Calculated properties

| Crystal | Symmetry | Case | Functional | Remark | Result |
|---|---|---|---|---|---|
| AgLiC₂ | P6̄m2, no. 187 | +3% biaxial strain parallel to (0001), zero out-of-plane strain | r²SCAN | - | harmonic mean of the directional hole effective masses 1.376 m₀; strain energy E_s 4.494 meV/atom; half-trace of the in-plane stress tensor (compression negative) 1.516 GPa |
| orthorhombic HgO | - | uniaxial [100] strain of -1.5% | r2SCAN+D3(BJ) | doubtful | harmonic mean of the directional hole effective masses 1.247 m₀ |
| rutile GeO2 | P42/mnm | - | LDA | - | harmonic mean of the directional hole effective masses 1.276 m₀ |
| Ga₅InTe₃Se₃ | Cm, no. 8 | - | HLE17 | - | harmonic mean of the directional hole effective masses 0.507 m₀ |
| Sc₂Ba₂O₅ | P4/mmm, no. 123 | P = 3 GPa | HLE16 | doubtful | harmonic mean of the directional hole effective masses 1.527 m₀ |
| MoPb₃O₆ | C2/m, no. 12 | biaxially strained by -2% in the (001) plane | PBEsol | - | harmonic mean of the directional hole effective masses 0.554 m₀; optical transition energy (median) 3.965 eV; strain energy E_s 4.717 meV/atom; half-trace of the in-plane stress tensor (compression negative) -2.432 GPa |
| MgTe | F4̄3m, no. 216 | - | WC | - | harmonic mean of the directional hole effective masses 0.404 m₀ |
| ZnSiO₃ ilmenite | - | +2% biaxial strain parallel to (101̄0), zero out-of-plane strain | r²SCAN | doubtful | harmonic mean of the directional hole effective masses 2.054 m₀ |
| Mo₄SSe₃Te₄ | Cm, no. 8 | +1.2% [010]/[100] shear strain | r2SCAN+rVV10 | - | harmonic mean of the directional hole effective masses 1.558 m₀; strain energy E_s 0.181 meV/atom; shearing stress 0.208 GPa |
| C₁₄H₉I | Pnma, no. 62 | P = 3 GPa | r2SCAN+D4+SOC | doubtful | harmonic mean of the directional hole effective masses 2.185 m₀ |
| LaCN2Cl | P21/m | -3.6% biaxial strain in the (001) plane, other dimensions held | revTPSS | doubtful | harmonic mean of the directional hole effective masses 0.914 m₀ |
| NaLaHf2O6 | R3 | - | PBEsol+U | doubtful | harmonic mean of the directional hole effective masses 3.531 m₀ |
| C₁₀H₁₀Cl₄N₂Pt | C2/m, no. 12 | P = 1.5 GPa | rVV10 | doubtful | harmonic mean of the directional hole effective masses 4.058 m₀ |
| C₁₄Cl₈S₂ | P2₁/c, no. 14 | - | LDA | - | harmonic mean of the directional hole effective masses 1.752 m₀ |
| Zn₄Cd₂S₅Se | P3m1, no. 156 | - | r²SCAN | - | harmonic mean of the directional hole effective masses 0.487 m₀ |
| O1-NiO2 | P-3m1 | -1.5% uniaxial strain along [0001] | r2SCAN+D3(BJ) | doubtful | harmonic mean of the directional hole effective masses 3.396 m₀ |
| TiCdN₂ | Pna2₁, no. 33 | same cell size and shape as ZnTiN₂ | PBEsol | - | harmonic mean of the directional hole effective masses 1.459 m₀ |
| Mg₅Hg₃S₇Se | P3m1, no. 156 | +2% biaxial strain parallel to (0001), zero out-of-plane strain | rSCAN | - | harmonic mean of the directional hole effective masses 0.419 m₀ |
| GaCuSr₂O₃S | P4/nmm, no. 129 | +5.4% [001]/[110] shear strain | PBEsol | - | harmonic mean of the directional hole effective masses 0.871 m₀; strain energy E_s 7.817 meV/atom; shearing stress 3.224 GPa |
| CaPb₂B₆O₁₂ | R3̄, no. 148 | -2.25% biaxial strain parallel to (0001), zero out-of-plane strain | rev-vdW-DF2 | - | harmonic mean of the directional hole effective masses 1.532 m₀; strain energy E_s 8.754 meV/atom; half-trace of the in-plane stress tensor (compression negative) -5.179 GPa |
| ZrHf₃O₈ | R3̄m, no. 166 | P = 15 GPa | r²SCAN | - | harmonic mean of the directional hole effective masses 0.703 m₀ |
| SnAuScS₃ | Cmcm, no. 63 | - | PBEsol | doubtful: the gap is so narrow that the bands may be inverted | harmonic mean of the directional hole effective masses 0.371 m₀ |
| chalcopyrite AlAgTe₂ | - | biaxially strained by +3% in the (100) plane | PBEsol | - | harmonic mean of the directional hole effective masses 0.235 m₀; strain energy E_s 8.222 meV/atom; half-trace of the in-plane stress tensor (compression negative) 1.489 GPa |
| Ca₃BaO₁₂ | C2, no. 5 | - | r²SCAN | - | harmonic mean of the directional hole effective masses 2.586 m₀; optical transition energy (median) 10.54 eV |
| ilmenite-type SnCaO₃ | - | biaxially strained by -4.5% in the (0001) plane | GLLB-SC | - | harmonic mean of the directional hole effective masses 3.180 m₀ |
| HP1-SiS2 | P21/c | -3.6% uniaxial strain along [001], other dimensions held | r2SCAN+D3(BJ) | - | harmonic mean of the directional hole effective masses 1.227 m₀; strain energy E_s 8.299 meV/atom; uniaxial stress (tension positive) -3.268 GPa |
| ScKTe₂ | P6₃/mmc, no. 194 | - | PBEsol | - | harmonic mean of the directional hole effective masses 0.296 m₀; isotropic shear modulus μ (Hill approximation) 19.26 GPa; isotropic Young's modulus in the Voigt–Reuss–Hill (VRH) scheme 48.32 GPa; stiffness matrix element C11 58.62 GPa; stiffness matrix element C12 21.18 GPa |
| C8H4As2 | P21/c | at 2 GPa | rVV10 | - | harmonic mean of the directional hole effective masses 0.788 m₀ |
| BiSrCs | P4/nmm, no. 129 | P = 2 GPa | r²SCAN | doubtful | harmonic mean of the directional hole effective masses 0.857 m₀ |
| Cu₂CaGeS₄ | I4̄2m, no. 121 | - | AK13 | doubtful | harmonic mean of the directional hole effective masses 1.254 m₀ |
| monoclinic WZnO₄ | - | - | r²SCAN | doubtful | harmonic mean of the directional hole effective masses 1.612 m₀ |
| TaPbNO₂ | P4mm, no. 99 | same cell size and shape as CaTaNO₂ | r²SCAN | - | harmonic mean of the directional hole effective masses 0.349 m₀ |